With DFT-PBEsol, we obtain for Sc-doped, O-deficient Pca2_1 Hf0.5Zr0.5O2 with Sc on 6.25% of cation sites and O vacancies on 1.56% (charge-compensating) plus 3.12% (uncompensated) of the O sites (zero external stress, random alloy modelled by one Hf15Zr15Sc2O61 SQS) (remark: not checked against measurements) a mean strain-clamped static permittivity, electronic plus ionic of 24.4, an orientationally averaged ε∞ of 5.77, an εa at fixed strain (static, long axis) of 21.3, a strain-clamped static dielectric constant εbb of 25.9 and a static dielectric tensor component ε33 at fixed strain, with 3 along the polar axis c of 26.1. With DFT-r2SCAN, we obtain for tetragonal (P42/nmc) Hf0.5Zr0.5O2 with Y on 6.25% of the cation sites, Ce on 3.12% of the cation sites and compensating vacancies on 1.56% of the O sites (stress-free, one quasi-random Zr15Hf14Y2CeO63 cell) (remark: the same calculation in r2SCAN+rVV10 missed its lab check; the tetragonal cell is distorted, and is tetragonal only on average) a mean strain-clamped static permittivity, electronic plus ionic of 50.3, a minimum principal static dielectric constant (clamped, constant strain) of 21.8, a middle eigenvalue of the static dielectric tensor at fixed strain of 50.6 and a largest principal static dielectric constant at fixed strain of 78.5. With DFT (LDA), we obtain for a rutile cell of 8 TiO2 formula units in which zirconium replaces 1 of the titanium atoms ((001) epilayer, in-plane biaxial strain 0%, space group C2/m, rutile prototype axes a ≤ b, monodomain, strain clamped, T = 0 K) (remark: the same calculation in r2SCAN+rVV10 missed its lab check; undoped rutile TiO2 comes out much too soft) an isotropic average of the static dielectric tensor of 176, a zero-frequency dielectric constant for E ⊥ film plane of 221, an εs along a of 154, a static permittivity εb of 154 and a static dielectric constant along c of 221. With DFT (LDA), we obtain for anatase-phase TiO2 in which 1 Ga and 1 P replace Ti atoms in a cell of 8 formula units (lowest-energy configuration in the search, zero-stress geometry, symmetry P1, a ≤ b along the parent anatase axes, single-domain crystal at constant strain, 0 K) (remark: the same calculation in r2SCAN+rVV10 missed its lab check) an isotropic average of the static dielectric tensor of 28.8, an εs along a of 37.9, a static permittivity εb of 31.5 and a static dielectric constant along c of 17.0. Calculations on a rutile cell of 8 TiO2 formula units in which cerium replaces 2 of the titanium atoms (one quasi-random cell, stress-free, space group P1, the ideal rutile cell's axes a ≤ b, single domain at 0 K and fixed strain) with r2SCAN+rVV10 with PBEsol's Born charges and ε∞ (remark: this method missed its lab check; the rutile cell is partly reconstructed; the cell is polar, so this may be a frozen ferroelectric's response; undoped rutile TiO2 comes out much too soft) yield an isotropic average of the static dielectric tensor of 63.2, an εs along a of 71.8, a static permittivity εb of 58.0 and a static dielectric constant along c of 59.9. Calculations on monoclinic (P21/c) ZrO2 (clamped to the polar phase's (001) plane at -3% biaxial strain, in its own lowest orientation) with DFT-r2SCAN (remark: not checked against measurements) yield a mean strain-clamped static permittivity, electronic plus ionic of 18.8, a static κ normal to the film at fixed strain, long axis out-of-plane, 2-fold axis in-plane of 16.0, an orientationally averaged ε∞ of 4.89, a minimum principal static dielectric constant (clamped, constant strain) of 15.7, a middle eigenvalue of the static dielectric tensor at fixed strain of 19.8 and a largest principal static dielectric constant at fixed strain of 20.8. With r2SCAN+rVV10, we obtain for the P21/c monoclinic phase of HfO2 with Al dopants on 6.25% of cation sites and Nb co-dopants on 6.25% (Hf28Al2Nb2O64 SQS supercell, one configuration, matched to the polar phase's (001) plane at +2% biaxial strain, own lowest-energy orientation) (remark: not checked against measurements) a mean strain-clamped static permittivity, electronic plus ionic of 18.4, an εr,⊥ (static, clamped), long axis and twofold axis in the film's plane of 20.9, an orientationally averaged ε∞ of 4.62, a minimum principal static dielectric constant (clamped, constant strain) of 15.4, a middle eigenvalue of the static dielectric tensor at fixed strain of 18.9 and a largest principal static dielectric constant at fixed strain of 21.0. Calculations on zirconium-doped HfO2 in the monoclinic P21/c structure (25% of cation sites, layer-by-layer filling of adjoining cation planes perpendicular to the ferroelectric phase's a axis) (Hf24Zr8O64 supercell, cell shape and volume relaxed to zero stress) with DFT-HSE06 yield a mean strain-clamped static permittivity, electronic plus ionic of 17.5, a minimum principal static dielectric constant (clamped, constant strain) of 14.7, a middle eigenvalue of the static dielectric tensor at fixed strain of 18.0 and a largest principal static dielectric constant at fixed strain of 19.8. With DFT-r2SCAN, we obtain for the P21/c monoclinic phase of Hf0.5Zr0.5O2 with Pb dopants at 9.38% of cation sites and charge-neutralizing O vacancies at 4.69% of sites (zero external stress, random alloy modelled by one Zr15Hf14Pb3O61 SQS) a mean strain-clamped static permittivity, electronic plus ionic of 21.8, a minimum principal static dielectric constant (clamped, constant strain) of 19.1, a middle eigenvalue of the static dielectric tensor at fixed strain of 22.0 and a largest principal static dielectric constant at fixed strain of 24.3. With r2SCAN+rVV10, we obtain for tetragonal (P42/nmc) Hf0.5Zr0.5O2 with Mg on 6.25% of the cation sites and compensating vacancies on 3.12% of the O sites (clamped to the polar phase's (001) plane at +2% biaxial strain, in its own lowest orientation, one quasi-random Hf15Zr15Mg2O62 cell) (remark: this method missed its lab check; the tetragonal cell is distorted, and is tetragonal only on average) a mean strain-clamped static permittivity, electronic plus ionic of 37.9, a static εzz at fixed strain, z along the film normal and the fourfold axis normal to z of 40.9, a minimum principal static dielectric constant (clamped, constant strain) of 20.4, a middle eigenvalue of the static dielectric tensor at fixed strain of 39.8 and a largest principal static dielectric constant at fixed strain of 53.5. Calculations on polar o-ZrO2 with 3.12% of the cations replaced by Mg and 1.56% of the O sites left vacant as compensation ((111) growth plane, -1% biaxial strain, disorder represented by a single quasi-random Zr31MgO63 supercell) with DFT-PBEsol (remark: not checked against measurements) yield a mean strain-clamped static permittivity, electronic plus ionic of 25.6, a low-frequency dielectric constant along the growth direction at constant strain of 26.6, an orientationally averaged ε∞ of 5.43, an εa at fixed strain (static, long axis) of 21.8, a strain-clamped static dielectric constant εbb of 27.2 and a static dielectric tensor component ε33 at fixed strain, with 3 along the polar axis c of 27.7. Calculations on aluminum and germanium co-doped monoclinic Hf0.5Zr0.5O2 (P21/c) on 12.5% and 6.25% of cation sites respectively, with 3.12% of O sites vacant for charge compensation (zero external stress, random alloy modelled by one Hf13Zr13Al4Ge2O62 SQS) with DFT-HSE06 yield a mean strain-clamped static permittivity, electronic plus ionic of 17.7, a minimum principal static dielectric constant (clamped, constant strain) of 16.1, a middle eigenvalue of the static dielectric tensor at fixed strain of 18.3 and a largest principal static dielectric constant at fixed strain of 18.9. With r2SCAN+rVV10, we obtain for monoclinic (P21/c) Hf0.5Zr0.5O2 with Nb on 6.25% of cation sites and N on 3.12% of anion sites (zero external stress, random alloy modelled by one Hf15Zr15Nb2O62N2 SQS) a mean strain-clamped static permittivity, electronic plus ionic of 19.2, a minimum principal static dielectric constant (clamped, constant strain) of 15.7, a middle eigenvalue of the static dielectric tensor at fixed strain of 20.3 and a largest principal static dielectric constant at fixed strain of 21.8. Calculations on t-phase (P42/nmc) Hf0.5Zr0.5O2 with Y and Gd dopants on 6.25% and 6.25% of the cation sites and compensating vacancies on 3.12% of the O sublattice (zero external stress, random alloy modelled by one Hf14Zr14Y2Gd2O62 SQS) with DFT-HSE06 (remark: the same calculation in r2SCAN+rVV10 missed its lab check; the tetragonal cell is distorted, and is tetragonal only on average; nearer to cubic than to tetragonal) yield a mean strain-clamped static permittivity, electronic plus ionic of 29.5, a minimum principal static dielectric constant (clamped, constant strain) of 25.7, a middle eigenvalue of the static dielectric tensor at fixed strain of 29.7 and a largest principal static dielectric constant at fixed strain of 33.0. Calculations on tetragonal (P42/nmc) ZrO2 with Gd on 3.12% of the cation sites and Ta on 3.12% of the cation sites (stress-free, one quasi-random Zr30GdTaO64 cell) with DFT-HSE06 (remark: the same calculation in r2SCAN+rVV10 missed its lab check; functionals disagree widely) yield a mean strain-clamped static permittivity, electronic plus ionic of 67.0, a minimum principal static dielectric constant (clamped, constant strain) of 19.4, a middle eigenvalue of the static dielectric tensor at fixed strain of 74.8 and a largest principal static dielectric constant at fixed strain of 106.6. With DFT-PBEsol, we obtain for rutile TiO2 with 1 Al for Ti and 1 Ta for Ti in 8 formula units (lowest arrangement found, (001) film at -2% biaxial strain, space group Cm, the ideal rutile cell's axes a ≤ b, single domain at 0 K and fixed strain) (remark: the same calculation in r2SCAN+rVV10 missed its lab check; the cell is polar, so this may be a frozen ferroelectric's response; undoped rutile TiO2 comes out much too soft) an isotropic average of the static dielectric tensor of 118, a zero-frequency dielectric constant for E ⊥ film plane of 102, an εs along a of 126, a static permittivity εb of 126 and a static dielectric constant along c of 102. With DFT-PBEsol, we obtain for Hf0.5Zr0.5O2 (Pca2₁) doped with C at 3.12% of the cation sublattice (zero external stress, random alloy modelled by one Zr16Hf15CO64 SQS) a mean strain-clamped static permittivity, electronic plus ionic of 23.4, an εa at fixed strain (static, long axis) of 21.0, a strain-clamped static dielectric constant εbb of 24.7 and a static dielectric tensor component ε33 at fixed strain, with 3 along the polar axis c of 24.5. Calculations on SrHfO3 in the perovskite structure with 1 Sc and 1 F substituting for Hf and O, respectively, per 8 f.u. (most stable configuration found, fully relaxed, P1 symmetry, pseudocubic a ≤ b ≤ c, clamped single-domain values at 0 K) with DFT (LDA) (remark: the same calculation in r2SCAN+rVV10 missed its lab check) yield an isotropic average of the static dielectric tensor of 25.7, an εs along a of 27.1, a static permittivity εb of 25.0 and a static dielectric constant along c of 25.0. With DFT (LDA), we obtain for a rutile cell of 8 TiO2 formula units in which hafnium replaces 1 of the titanium atoms ((110) film at +2% biaxial strain, space group Cm, the ideal rutile cell's axes a ≤ b, single domain at 0 K and fixed strain) (remark: the same calculation in r2SCAN+rVV10 missed its lab check; functionals disagree on whether it's polar; for one orientation of the dopants; the cell is polar, so this may be a frozen ferroelectric's response; its symmetry isn't settled; undoped rutile TiO2 comes out much too soft) an isotropic average of the static dielectric tensor of 1080, a zero-frequency dielectric constant for E ⊥ film plane of 88.3, an εs along a of 384, a static permittivity εb of 384 and a static dielectric constant along c of 2490. With r2SCAN+rVV10, we obtain for Zr-doped t-HfO2 (P42/nmc) at 50% of cation sites, with dopants filling successive neighbouring cation planes perpendicular to the polar-phase c axis (Hf16Zr16O64 supercell, cell shape and volume relaxed to zero stress) (remark: this method missed its lab check; functionals disagree widely) a mean strain-clamped static permittivity, electronic plus ionic of 60.4, a minimum principal static dielectric constant (clamped, constant strain) of 17.5, a middle eigenvalue of the static dielectric tensor at fixed strain of 80.1 and a largest principal static dielectric constant at fixed strain of 83.7. With DFT-PBEsol, we obtain for t-HfO2:La (P42/nmc) with 12.5% La on the cation sublattice and 3.12% charge-compensating V_O on the O sublattice (Hf28La4O62 SQS supercell, one configuration, matched to the polar phase's (111) plane at 0% biaxial strain, own lowest-energy orientation) (remark: the same calculation in r2SCAN+rVV10 missed its lab check; the tetragonal cell is distorted, and is tetragonal only on average; nearer to cubic than to tetragonal) a mean strain-clamped static permittivity, electronic plus ionic of 31.6, a strain-clamped static relative permittivity normal to the film, c axis at about 55° to the normal of 28.2, a minimum principal static dielectric constant (clamped, constant strain) of 26.0, a middle eigenvalue of the static dielectric tensor at fixed strain of 26.5 and a largest principal static dielectric constant at fixed strain of 42.4. With DFT (LDA), we obtain for t-Hf0.5Zr0.5O2:Ba (P42/nmc) with 3.12% Ba on the cation sublattice and 1.56% charge-compensating V_O on the O sublattice (Zr16Hf15BaO63 SQS supercell, one configuration, matched to the polar phase's (111) plane at -2% biaxial strain, own lowest-energy orientation) (remark: the same calculation in r2SCAN+rVV10 missed its lab check; the tetragonal cell is distorted, and is tetragonal only on average) a mean strain-clamped static permittivity, electronic plus ionic of 29.2, a strain-clamped static relative permittivity normal to the film, c axis at about 55° to the normal of 31.6, a minimum principal static dielectric constant (clamped, constant strain) of 22.6, a middle eigenvalue of the static dielectric tensor at fixed strain of 31.4 and a largest principal static dielectric constant at fixed strain of 33.4. With DFT-r2SCAN, we obtain for t-phase Hf0.5Zr0.5O2 (space group P42/nmc) with 6.25 cation% Sn (Hf15Zr15Sn2O64 SQS supercell, one configuration, matched to the polar phase's (001) plane at 0% biaxial strain, own lowest-energy orientation) (remark: the same calculation in r2SCAN+rVV10 missed its lab check) a mean strain-clamped static permittivity, electronic plus ionic of 63.0, a static εzz at fixed strain, z along the film normal and the fourfold axis normal to z of 86.8, a minimum principal static dielectric constant (clamped, constant strain) of 17.6, a middle eigenvalue of the static dielectric tensor at fixed strain of 79.4 and a largest principal static dielectric constant at fixed strain of 92.1. With DFT-PBEsol, we obtain for Hf0.5Zr0.5O2 (Pca2₁) doped with Ce at 9.38% of the cation sublattice (zero external stress, random alloy modelled by one Zr15Hf14Ce3O64 SQS) a mean strain-clamped static permittivity, electronic plus ionic of 26.4, an εa at fixed strain (static, long axis) of 22.9, a strain-clamped static dielectric constant εbb of 28.4 and a static dielectric tensor component ε33 at fixed strain, with 3 along the polar axis c of 28.0. With r2SCAN+rVV10 with PBEsol's Born charges and ε∞, we obtain for TiO2 (structure type: anatase) (film with +0.5% equibiaxial strain in the (001) plane, I41/amd symmetry, ideal anatase axes ordered a ≤ b, monodomain, cell fully clamped, 0 K) (remark: this method missed its lab check) an isotropic average of the static dielectric tensor of 52.6, a zero-frequency dielectric constant for E ⊥ film plane of 27.5, an εs along a of 65.2, a static permittivity εb of 65.2 and a static dielectric constant along c of 27.5. With r2SCAN+rVV10, we obtain for P42/nmc ZrO2 containing 12.5 cation% Mo and compensating cation vacancies on 6.25% of the cation sites (zero external stress, random alloy modelled by one Zr26Mo4O64 SQS) (remark: this method missed its lab check; the tetragonal cell is distorted, and is tetragonal only on average) a mean strain-clamped static permittivity, electronic plus ionic of 33.7, a minimum principal static dielectric constant (clamped, constant strain) of 25.9, a middle eigenvalue of the static dielectric tensor at fixed strain of 35.0 and a largest principal static dielectric constant at fixed strain of 40.1. Calculations on t-HfO2:Y (P42/nmc) with 6.25% Y on the cation sublattice and 1.56% charge-compensating V_O on the O sublattice (Hf30Y2O63 SQS supercell, one configuration, matched to the polar phase's (001) plane at -1% biaxial strain, own lowest-energy orientation) with DFT (LDA) (remark: the same calculation in r2SCAN+rVV10 missed its lab check; functionals disagree widely) yield a mean strain-clamped static permittivity, electronic plus ionic of 42.2, a static εzz at fixed strain, z along the film normal and the fourfold axis normal to z of 54.1, a minimum principal static dielectric constant (clamped, constant strain) of 20.6, a middle eigenvalue of the static dielectric tensor at fixed strain of 45.6 and a largest principal static dielectric constant at fixed strain of 60.4. With DFT-PBEsol, we obtain for polar orthorhombic (Pca21) ZrO2 with Y on 6.25% of the cation sites, Sc on 6.25% of the cation sites and compensating vacancies on 3.12% of the O sites (stress-free, one quasi-random Zr28Y2Sc2O62 cell) (remark: a more distorted form of the stress-free polar phase is lower) a mean strain-clamped static permittivity, electronic plus ionic of 27.8, an εa at fixed strain (static, long axis) of 22.6, a strain-clamped static dielectric constant εbb of 27.4 and a static dielectric tensor component ε33 at fixed strain, with 3 along the polar axis c of 33.2. With r2SCAN+rVV10, we obtain for monoclinic (P21/c) ZrO2 with Ce on 6.25% of the cation sites (clamped to the polar phase's (001) plane at +3% biaxial strain, in its own lowest orientation, one quasi-random Zr30Ce2O64 cell) (remark: not checked against measurements) a mean strain-clamped static permittivity, electronic plus ionic of 20.9, an εr,⊥ (static, clamped), long axis and twofold axis in the film's plane of 23.0, an orientationally averaged ε∞ of 4.97, a minimum principal static dielectric constant (clamped, constant strain) of 17.8, a middle eigenvalue of the static dielectric tensor at fixed strain of 21.9 and a largest principal static dielectric constant at fixed strain of 23.0. With r2SCAN+rVV10, we obtain for monoclinic (P21/c) ZrO2 with Y on 6.25% of the cation sites, compensating vacancies on 1.56% of the O sites and uncompensated vacancies on 3.12% of the O sites (stress-free, one quasi-random Zr30Y2O61 cell) (remark: not checked against measurements) a mean strain-clamped static permittivity, electronic plus ionic of 19.5, an orientationally averaged ε∞ of 5.21, a minimum principal static dielectric constant (clamped, constant strain) of 16.3, a middle eigenvalue of the static dielectric tensor at fixed strain of 20.2 and a largest principal static dielectric constant at fixed strain of 22.0. With DFT-HSE06, we obtain for polar o-ZrO2 with 6.25% of the cations replaced by Al and 1.56% of the O sites left vacant as compensation (zero external stress, random alloy modelled by one Zr30Al2O63 SQS) a mean strain-clamped static permittivity, electronic plus ionic of 28.1, an εa at fixed strain (static, long axis) of 20.6, a strain-clamped static dielectric constant εbb of 28.2 and a static dielectric tensor component ε33 at fixed strain, with 3 along the polar axis c of 35.6. With DFT-PBEsol, we obtain for CaHfO3 crystallized in a perovskite lattice (monodomain (110) epilayer at 0 K, -2% equibiaxial strain, Pnma, pseudocubic a ≤ b, fixed-strain boundary conditions) (remark: not checked against measurements) an isotropic average of the static dielectric tensor of 26.5, a zero-frequency dielectric constant for E ⊥ film plane of 25.5, an εs along a of 24.9, a static permittivity εb of 24.9 and a static dielectric constant along c of 29.7.